Relaxed structures from a DFT study of InAlP2 (P-4m2) with Zn on 6.25% of the In sites (6.8×10²⁰ cm⁻³); ordered alloy, periodic array of neutral dopants, at the undoped r2SCAN lattice

They can include metastable forms, forms that only their symmetry keeps from distorting, and reference structures, such as a clean host or a free molecule. Many lattices were held, and may come from another functional.

A doped cell (16 Al, 15 In, 32 P and 1 Zn atoms), relaxed in r2SCAN on the undoped crystal's lattice:
64
Lattice="0 0 -11.3876 8.0328 8.0328 5.6938 8.0328 -8.0328 -5.6938" pbc="T T T"
P 8.033 -6.147 -15.599
Al 6.06 -6.039 -14.267
Al 10.006 -6.039 -14.268
P 6.029 -4.029 -12.951
P 10.036 -4.029 -12.951
In 4.023 -4.024 -11.385
In 8.033 -4.024 -11.39
In 8.033 -0.001 -11.387
P 8.033 -6.025 -9.829
P 4.013 -2.007 -9.838
P 8.033 -2.011 -9.833
P 12.052 -2.006 -9.838
P 4.013 2.004 -9.839
P 8.033 2.01 -9.834
P 12.053 2.004 -9.839
Al 6.02 -2.015 -8.538
Al 10.046 -2.015 -8.538
Al 6.02 2.012 -8.539
Al 10.047 2.012 -8.538
P 6.028 -4.022 -7.24
P 10.038 -4.022 -7.239
P 2.009 -0.001 -7.249
P 6.022 -0.001 -7.244
P 10.044 -0.001 -7.244
P 14.056 -0.001 -7.248
P 6.027 4.019 -7.239
P 10.039 4.019 -7.239
In 8.033 -4.078 -5.67
In 4.011 -4.012 -5.693
In 0 -0.001 -5.692
In 4.01 -0.002 -5.687
In 8.033 -0.003 -5.691
In 12.056 -0.002 -5.687
In 4.01 4.009 -5.692
In 8.033 4.071 -5.67
Zn 8.032 8.027 -5.687
P 8.033 6.139 -4.21
P 4.005 -2.005 -4.127
P 8.032 -2.024 -4.145
P 12.061 -2.005 -4.126
P 4.005 2.002 -4.127
P 8.033 2.019 -4.144
P 12.061 2.002 -4.127
Al 6.059 6.035 -2.879
Al 10.006 6.035 -2.879
Al 1.996 -1.975 -2.81
Al 6.023 -2.011 -2.845
Al 10.042 -2.011 -2.845
Al 14.07 -1.975 -2.81
Al 1.996 1.969 -2.81
Al 6.023 2.007 -2.844
Al 10.042 2.007 -2.844
Al 14.07 1.97 -2.81
P 6.028 4.027 -1.563
P 10.036 4.027 -1.562
P 1.885 -0.003 -1.476
P 6.009 -0.002 -1.545
P 10.056 -0.002 -1.545
P 14.179 -0.003 -1.477
In 3.956 -0.002 -0.019
In 12.109 -0.002 -0.019
In 4.021 4.02 0.002
In 8.032 4.022 -0.002
P 8.033 6.024 1.558
